Sc3ZrCo8 (R3m), Cd dopant on a Sc site (next to 12 Co, 1 Sc and 3 Zr), 1 out of 9 by HSE06 → density of states within about 0.4 eV of the Fermi energy 0.442 states/eV per atom, spin polarization near EF 2.50 %, total spin moment ms of the cell 36.31 μ_B, maximum spin magnetic moment on a single atom 1.963 μ_B
Cu3SbSe4 (Pmn21) by MS-B86bl → density of states within about 0.4 eV of the Fermi energy 0.334 states/eV per atom
Ti10PdSb5 (C2), neutral Ti monovacancy (6-fold site), 32 atoms per supercell by r²SCAN+SOC → density of states within about 0.4 eV of the Fermi energy 0.947 states/eV per atom
SrTi4O8 (R-3m) by rev-vdW-DF2 → density of states within about 0.4 eV of the Fermi energy 0.600 states/eV per atom
PdNi4AlP (P4/mmm) by rVV10 → density of states within about 0.4 eV of the Fermi energy 0.303 states/eV per atom
Th3P4-type La3Te4, I dopant on a Te site, 1 out of 16 by r²SCAN+SOC → density of states within about 0.4 eV of the Fermi energy 0.772 states/eV per atom
Mo2S2TeSe (Imm2) by LDA → density of states within about 0.4 eV of the Fermi energy 0.592 states/eV per atom
CaMg5AlIn (C2/c) by rMS-RPBEl (remark: doubtful) → density of states within about 0.4 eV of the Fermi energy 0.341 states/eV per atom